First-principles data

Compound, Space group, Method, Result
monoclinic strontium scandium hafnium oxide (Sr2ScHfO6), No. 12, r2SCAN, density of states at the Fermi energy 0.64 per eV per atom
orthorhombic Ir2MgRhY3Zn2, No. 38, r2SCAN, Mg-site V_zz -0.90 ×10²¹ V/m²; magnesium electric field gradient (EFG) asymmetry parameter 0.13; Mg quadrupolar coupling magnitude 4.33 MHz; highest NQR transition frequency for Mg 1.29 MHz; Rh-site V_zz 6.10 ×10²¹ V/m²; rhodium electric field gradient (EFG) asymmetry parameter 0.32
monoclinic CaO7Si2Ti, No. 5, r2SCAN, Ti 3d PDOS per atom integrated over occupied states 1.9; normalized first moment of the occupied Ti 3d projected density of states about the VBM -3.35 eV; Si 3p PDOS per atom integrated over occupied states 0.9; normalized first moment of the occupied Si 3p projected density of states about the VBM -4.20 eV; O 2p PDOS per atom integrated over occupied states 5.1; normalized first moment of the occupied O 2p projected density of states about the VBM -2.52 eV
orthorhombic cerium actinium copper nitride (Ce2AcCuN4), No. 63, r²SCAN shifted to the HSE06 gap, refractive index n along [100] at λ = 589 nm 3.69; refractive index for 589 nm light polarised parallel to the b-axis 3.87; refractive index along the c axis at 589 nm 4.02